| Compound | Symmetry | Method | Computed bandgap [eV] |
|---|---|---|---|
| PdAuSn6 | R-3, No. 148 | HSE12 | 0.00 |
| cubic PZO | - | r²SCANh+SOC | 3.11 |